Calculated properties

## 4H-carborundum, substitutional Ca on the Si site, Wyckoff 2a site, 4-fold coordinated by C, mean neighbour distance 1.88 Å
HSE06 hybrid DFT results
remark: the host's gap may be too narrow
donor level (+1/0) above E$_{v}$: 0.57 eV
donor ionization energy (+1/0): 2.57 eV
acceptor ionization energy (0/-1): 1.00 eV
acceptor level (0/-1) below E$_{c}$: 2.14 eV
double acceptor level (-1/-2) above E$_{v}$: 1.56 eV
double acceptor level (-1/-2) below E$_{c}$: 1.58 eV

## bare Ir(111), C atom (in CO; bonded to O, and to Ir of the surface; one of 2 alike) of reacted CoCp(CO)2 (split into C5H5Co (on Ir) and 2 × CO (on Ir)), coverage 0.98 per nm²
r²SCAN+rVV10 results
remark: other products may be lower
interatomic distance between bonded C and O atoms: 1.15 Å
bond length between adsorbate C and surface Ir: 1.83 Å
perpendicular height above the outermost heavy atom of the adsorbate-free substrate: 2.0 Å

## F⁻-induced Si–N bond scission in Si(NHSiH$_{3}$)(NH$_{2}$)$_{2}$-NHSiH$_{3}$ (a cluster representing silicon nitride) in water, with 3 extra explicit water molecules and 1 M etchant, via an associative route
r²SCAN-D4/SMD//B3LYP-D4 results
remark: this method missed its lab check; in ωB97M-V/SMD it lies below a neighboring minimum, so is no barrier from that side
ΔG(separated reactants → TS2) at 25 °C (H transfer): 54.1 kJ/mol

## gas-phase dissociative electron attachment e⁻ + AlMe(OH) → Al(OH) + CH3⁻
B2GP-PLYP-D3(BJ)//ωB97X-D3(BJ) results
remark: not checked against measurements
0 K thermochemical threshold energy: 1.44 eV

## Ga-Zn-O in the amorphous phase (Ga:Zn at. ratio 1:1), Zn atom (bonded to 4 O at 1.92 to 2.05 Å) (the higher in coupling of 2 such), quenched sample no. 1, free of defects
r²SCAN with semicore states results
remark: such values missed their lab check; a learned potential made the glass
C_Q (e²qQ/h) of ⁶⁷Zn: 15.3 MHz

## monoclinic hafnium dioxide (P2$_{1}$/c, no. 14), interstitial Ti, μ$_{tot}$(q = +3) = 1 μB, μ$_{tot}$(q = +2) = 0 μB
r2SCAN meta-GGA results
remark: the spin is unsure; the host also self-traps holes; such barriers missed their lab check, and real ones can be far lower
height of the crossing point above the initial-state minimum in the configuration coordinate diagram, hole capture at q = +2: 1.07 eV
Marcus barrier for hole capture in charge state +2: 0.75 eV

## cleavage of iodine from surface-bound AlFI, with AlF and I both staying adsorbed, on Al$_{3}$Ti(110) terminated by aluminum
harmonic transition-state theory on r²SCAN+rVV10//rev-vdW-DF2 results
remark: the same calculation in rev-vdW-DF2 missed its lab check on barriers
log10(k$_{f}$/s⁻¹) at 200 °C: 10.2
log10(k$_{f}$/s⁻¹) at 300 °C: 10.7
log10(k$_{f}$/s⁻¹) at 400 °C: 11.0
log10(k$_{rev}$/s⁻¹) at 300 °C, per site at unit coverages: 12.7

## gas-phase dissociation Sb(OEt) → Sb + OEt
PBE0-D3(BJ)//ωB97X-D3(BJ) results
remark: not checked against measurements; a structure keeps a stray imaginary mode
D_0: 2.37 eV

## H abstraction from adsorbed BHOC(CH$_{3}$)(CHC(CH$_{3}$)(O)), giving BOC(CH$_{3}$)(CHC(CH$_{3}$)(O))* + H*, on Mo(321)
rev-vdW-DF2 results
remark: not checked against measurements
reaction energy at infinite separation of the adsorbed species: -0.21 eV

## Al(NMe2)3 adsorbed on bare α-Al2O3(0001), molecularly adsorbed at 0.73 per nm²
HSE06-D3//r²SCAN+rVV10 results
remark: not checked against measurements; partly dissociated, with a bond stretched by over 18%; counts from the monomer, though the vapour can be largely dimers
adsorption energy, defined as E(adsorbate/surface) − E(surface) − E(free adsorbate): -6.82 eV

## Q³ α-cristobalite SiO$_{2}$(101) surface (4.9 SiOH nm⁻²), loss peak (mostly the O-H stretch of OH bonded to Si) in the infrared difference spectrum (after less before, reacting groups only, field normal to the surface, 20 cm-1 line width) of the step O-SiH3* + H2O → O-SiH2(OH)* + H2 (earlier: SiH3(NiPr2) binds at O-H and loses NiPr2 as HNiPr2), 1.6 nm² supercell
r²SCAN+rVV10 results
remark: not checked against measurements; the product may have lower forms
IR intensity loss per cell (equivalent single line of the same peak height): 44 km/mol

## clean Si(001)-(2×1), reaction AsH3(g) → AsH2* + H* (dissociative adsorption) at facing atoms of two dimer rows (bare Si and bare Si), surface cell area 2.36 nm²
r²SCAN+rVV10 results
remark: not checked against measurements; a state with two lone dangling bonds may have a lower, spin-polarized form
reaction energy relative to the separated reactants: -2.32 eV

## hexafluoroacetylacetone (enol) adsorbed on bare AlN(10-10), coverage 1.08 per nm², reacted: split into C5H2O2F5 (on Al and N) and F (on Al), 1 O-H and 1 C-F bonds opened and 1 O-H bond formed
RPBE-D3//r²SCAN+rVV10 results
remark: not checked against measurements; other products may be lower
reactive chemisorption energy, gas-phase reference (negative = exothermic): -4.64 eV

## amorphous In-Ga-Zn oxide (In:Ga:Zn = 4:2:3), In atom (bonded to 4 O; to 5 O without the defect; 3.24 Å from the defect) at an O vacancy holding two H (charge +2; as one H on metal and a hydroxyl; the missing O was bonded to 1 In, 1 Ga and 2 Zn; nearest metals Ga at 1.8 Å, Zn at 2.1 Å, In at 2.5 Å, Zn at 2.9 Å and Zn at 3.5 Å)
r2SCAN meta-GGA results
remark: such values missed their lab check, which had only other elements; a learned potential made the glass
¹¹⁵In quadrupolar coupling constant C_Q: 256 MHz
EFG tensor asymmetry: 0.52

## clean (100)-oriented TiN surface, RuO4 adsorbed on a full inhibitor layer of benzotriazole (bound by benzotriazole → C6H4N3* + ½ H2; 5.0 per nm²), less one molecule per cell,, 1.78 nm² supercell, gas pressure 10 Pa
transition-state theory on r²SCAN+rVV10 results
remark: not checked against measurements; it binds more strongly between the inhibitors; the adsorbed precursor is ionized, so this holds only at about one per cell; with estimated vibrations
log10 of the fractional coverage of physisorbed or chemisorbed intact molecules in equilibrium with the gas at 250 °C, not counting reactions: -5.5

## Ca$_{2}$MgPd$_{2}$ (Immm, no. 71)
RPBE results
remark: not checked against measurements
G/A (ballistic) across (001): 0.414 ×10¹⁵ S/m²
G/A (ballistic) across (100): 0.510 ×10¹⁵ S/m²
G/A (ballistic) across (010): 0.505 ×10¹⁵ S/m²
G/A (ballistic) across (110): 0.526 ×10¹⁵ S/m²
G/A (ballistic) across (101): 0.524 ×10¹⁵ S/m²
G/A (ballistic) across (011): 0.499 ×10¹⁵ S/m²

## gaseous InMe(NEt2), name: (diethylamido)(methyl)indium
binary-encounter-Bethe (BEB) theory on Hartree-Fock orbitals with an ωB97M-V threshold results
remark: not checked against measurements
total cross section for ionization by electron impact at 8 eV: 0.177 Å²
total cross section for ionization by electron impact at 10 eV: 0.759 Å²
total cross section for ionization by electron impact at 12 eV: 1.56 Å²
total cross section for ionization by electron impact at 15 eV: 3.32 Å²
total cross section for ionization by electron impact at 20 eV: 7.64 Å²
total cross section for ionization by electron impact at 30 eV: 13.8 Å²

## reaction Rh(cod)(Cp)* + O* → Rh(cod)* + cyclo[CH(O)CHCHCHCH]* on Rh(111) precovered with 7.6 O per nm², 1.57 nm² cell, cod: 1,5-cyclooctadiene
r²SCAN+rVV10//rev-vdW-DF2 results
remark: the same calculation in rev-vdW-DF2 missed its lab check on clean surfaces' barriers; the layer rearranges into a higher form than its reference, and a lower one may exist; the barrier may be too high, as the path starts above the reactants' lowest state; the search may have missed a lower arrangement of the layer; the barrier may be too low, as DFT didn't follow the whole path; the path may rise further; only an estimate, as no saddle converged; the slab's lower magnetic state isn't used
barrier height from the separately adsorbed reactants: 1.63 eV

## the gas-phase dissociation FCO → CF + O
CCSD(T)//ωB97X-D3(BJ) results
remark: not checked against measurements
D_0: 6.80 eV

## dissociation of Ti(SiH$_{3}$)Cl$_{3}$ into Ti(SiH$_{3}$)Cl$_{2}$ and Cl in the gas phase
PBE0-D3(BJ)//ωB97X-D3(BJ) results
remark: not checked against measurements
D_0: 4.23 eV

## TaPt2 (Cmcm), r2SCAN structure, axes c < b < a
LAK + Boltzmann transport with a constant relaxation time results
remark: the same calculation in r2SCAN missed its lab check on Hall coefficients for a constant mean free path
ordinary low-field Hall coefficient R$_{H}$ for B ∥ a at 295 K (negative for electrons): 2.64 ×10⁻¹⁰ m³/C
initial slope dρ_H/dB of the ordinary Hall resistivity for B ∥ b at 295 K (negative if electron-like): 0.835 ×10⁻¹⁰ m³/C
low-field ordinary Hall coefficient R$_{H}$ at 295 K for B ∥ c: 2.20 ×10⁻¹⁰ m³/C
ordinary R$_{H}$ at 295 K (low-field limit, directional average, negative if electron-like): 1.89 ×10⁻¹⁰ m³/C

## reduced-density amorphous InGaZnO$_{4}$ (ρ = 5.24 g cm⁻³), Ga atom (bonded to 4 O; 3.94 Å from the defect) at interstitial H (charge -1; as H on metal; nearest metals Ga at 1.5 Å, Ga at 2.8 Å, Zn at 3.0 Å, Ga at 3.1 Å and Zn at 3.7 Å)
r2SCAN meta-GGA results
remark: not checked against measurements; a learned potential made the glass; usually not the lowest form at this charge; without the cell's charged background, about 0.2 eV higher per unit of positive charge; with the core hole its sign may differ
initial-state Ga 1s core-level binding energy shift relative to the Ga average in the defect-free film: -0.01 eV
Ga 1s binding energy shift in the initial-state approximation, relative to the same atom without the defect: -0.05 eV

## ZrO$_{2}$:(Sc,F) in the polar Pca2₁ phase, 12.5% cation-site Sc and 6.25% anion-site F, zero external stress, one Zr$_{28}$Sc$_{4}$O$_{60}$F$_{4}$ SQS supercell, one domain, index 1 for the long axis and 3 for the polar axis, pointing along P relative to fluorite
r2SCAN meta-GGA results
remark: not checked against measurements
elastic stiffness coefficient c11 (Voigt notation): 344 GPa
elastic stiffness coefficient c22 (Voigt notation): 369 GPa
elastic stiffness coefficient c33 (Voigt notation): 370 GPa
elastic stiffness coefficient c23 (Voigt notation): 123 GPa
elastic stiffness coefficient c13 (Voigt notation): 96 GPa
elastic stiffness coefficient c12 (Voigt notation): 130 GPa

## amorphous WO3 with 4.1 OH per nm² (a model of tungsten's native oxide), reaction O-H* + Mo(C6H6)2 → O-Mo(C6H6)(C6H6·H)*, 1.46 nm² cell, gas at 10 Pa
transition-state theory on r²SCAN+rVV10 results
remark: this method missed its lab check on sticking probabilities; a lower path may exist; a spin crossing wasn't calculated; an electron probably moves on adsorption; may be too low, as electrons probably enter the slab's coarsely sampled conduction band; one patch of a glass that a learned potential made; the adsorbed molecule is an ion; the path was followed in a higher electronic state; with estimated vibrations
log10 of the first-order pre-exponential factor for reaction of the adsorbed species in s⁻¹ at 250 °C: 12.3
log k (base 10, k in s⁻¹) for the surface reaction from the adsorbed state at 250 °C: 0.3

## gas-phase protolysis Pt(CH3)3Cp + HCl → Pt(CH3)2CpCl + CH4
ωB97X-D3(BJ) results
TS entropy at 298 K and 1 bar relative to separated reactants (singlet pathway, step 1 of 2): -162.2 J/(mol K)
zero-point energy contribution to the transition-state enthalpy relative to the separated reactants (singlet pathway, step 1 of 2): 4.7 kJ/mol

## SrRu$_{2}$Ge$_{2}$ (I4/mmm, no. 139), r2SCAN lattice parameters and atomic positions
GGA-PBEsol results
G/A (ballistic) across (001): 0.233 ×10¹⁵ S/m²
G/A (ballistic) across (100): 0.274 ×10¹⁵ S/m²
G/A (ballistic) across (110): 0.280 ×10¹⁵ S/m²
G/A (ballistic) across (101): 0.284 ×10¹⁵ S/m²
G/A (ballistic) across (111): 0.284 ×10¹⁵ S/m²

## hydroxylated hexagonal La2O3(0001), with 10.0 OH per nm², band of the O-H stretch of hydrogen-bonded OH bonded to three La (one mode per cell), 1.2 nm² cell
r²SCAN+rVV10 results
remark: not checked against measurements; one of several forms of this termination
per-cell infrared absorption intensity for light polarized normal to the surface: 15 km/mol

## clean Si0.25Ge0.75(001)-2×1, reaction SiH4(g) → SiH3* + H* (dissociative adsorption) at the two atoms of one dimer (bare Si and bare Si), 2.51 nm² cell
r²SCAN+rVV10 results
remark: one random arrangement of the alloy
d(Si-Si) of the new bond, product: 2.33 Å
H–Si distance for the bond formed in the reaction, in the product: 1.49 Å

## the gas-phase dissociative ionization e⁻ + SiCpF2 → SiF2⁺ + Cp + 2 e⁻
r²SCAN-D4//ωB97X-D3(BJ) results
remark: not checked against measurements
0 K thermochemical threshold energy: 11.64 eV

## wurtzite ZnO:Al with 12.5% cation-site substitution and 6.25% of cation sites vacant for charge compensation, fully relaxed, single Zn$_{39}$Al$_{6}$O$_{48}$ SQS
DFT-LDA results
remark: the same calculation in r2SCAN+rVV10 missed its lab check
ε$_{∞}$,⊥: 4.34
electronic dielectric constant along [0001]: 4.42

## gaseous Mo(CO)(NH3)⁻, quartet, anion of: ammine(carbonyl)molybdenum
ωB97M-V//ωB97X-D3(BJ) results
remark: the doublet is spin-contaminated, so the true gap may differ much; spin-contaminated
E$_{el}$(doublet) − E$_{el}$(quartet): 0.46 eV

## gas-phase dissociation NEt2⁻ → NEt⁻ + C2H5, parent molecule: diethylaminyl radical
ωB97M-V//ωB97X-D3(BJ) results
remark: not checked against measurements
dissociation energy at 0 K: 3.58 eV